Calculated properties

Q: What does r²SCAN+rVV10 give for the reaction Si-Si + HCl → Si-Cl + H-Si of one molecule with one Si-Si bond in a-Si:H (10% H, H12Si108 cell) (at one 2.29 Å bond picked as typical, with the attacked Si bonded to 1 H and 3 Si, and the leaving Si to 4 Si at angles of 103°, 113° and 123° to the bond, before the molecule comes) (remark: a learned potential made the glass)?
A: The Bader charge of the attacked Si is 0.36 e and the Bader charge of the leaving Si is -0.02 e.

Q: What does DD-PBE0 on HSE06 geometries give for a complex of a B-for-C substitution and a P-for-Si substitution (B_C–P_Si) in 4H-SiC (4H polytype, charge +1, spin 1/2, on the quasi-cubic site of C and the quasi-cubic site of Si, about C1 symmetry, nucleus: Si with 4 C at 1.88 to 1.91 Å, 4.78 Å from the atom with the most spin, mean of 2 alike)?
A: The net spin on the atom (in its Voronoi cell) is 0.012 electrons.

Task: estimate the optB88-vdW//rev-vdW-DF2 result for the reaction Ru(acac)2(CO)2* → Ru(acac)(CO)2* + acac* on Al-terminated RuAl(100) precovered with 1.9 CH3CH(CH2)CH3 per nm² (1.61 nm² cell, acac: acetylacetonate) (remark: the same calculation in rev-vdW-DF2 missed its lab check on clean surfaces' barriers; the clean surface was searched harder than the layer).
Answer: energy of the transition state less that on the clean surface, both relative to the gas -0.94 eV

Task: estimate the RPBE result for Ag at the Σ3 symmetric tilt boundary with (112) boundary plane and [1-10] tilt axis in fcc Rh (one solute atom per 0.71 nm²) (remark: the same calculation in r2SCAN missed its lab check).
Answer: segregation energy from a substitutional site in bulk Rh (negative if bound) (most stable site) -0.36 eV

Q: What does r²SCAN+rVV10 give for polar orthorhombic (Pca21) ZrO2 with Ce on 6.25% of the cation sites ((111) film at +1% biaxial strain, one quasi-random Zr30Ce2O64 cell, uniform polarization reversal with oxygen crossing the cation planes, through Pbcm)?
A: The volume per cation site (at the transition state) is 34.15 Å³ and the computed band gap (at the transition state) is 2.35 eV.

Q: What does PBEsol on HSE06 geometries give for a complex of a Cd-for-Ga substitution and a Si-for-Ga substitution (Cd_Ga–Si_Ga) in wurtzite GaN (charge +1, spin 1/2, about C1 symmetry, nucleus: Ga with 4 N at 1.93 to 1.97 Å, 5.16 Å from the atom with the most spin) (remark: the isotropic part lacks core polarization)?
A: The isotropic ⁶⁹Ga hyperfine coupling a is -13.8 MHz and the axial ⁶⁹Ga hyperfine coupling b (A∥ = a + 2b) is 2.81 MHz.

Q: What does HSE06 on r²SCAN+rVV10 geometries give for an antiparallel bilayer of CdCl2 on SnSe2 in AbC BaC stacking (sites lettered from the bottom, anions in capitals, strained to a common lattice) (remark: not checked against measurements)?
A: The valence band maximum relative to the vacuum above (at 0.25 of the way from Γ to M) is -6.474 eV, the share of the valence band maximum on layer 1 from the bottom is 100 %, the share of the valence band maximum on layer 2 from the bottom is 0.00 %, the conduction band minimum relative to the vacuum above (at M) is -5.010 eV, the share of the conduction band minimum on layer 1 from the bottom is 99 % and the share of the conduction band minimum on layer 2 from the bottom is 1 %.

Task: estimate the ωB97X-D3(BJ) result for gaseous Ru(OSi(OH)(OSiH3)2)Cp(CO)2.
Answer: dipole moment 5.22 D